First-principles data

KTiO2F in Pmma, #51 / r2SCAN+rVV10 / average volume per atom: 12.2 Å3/atom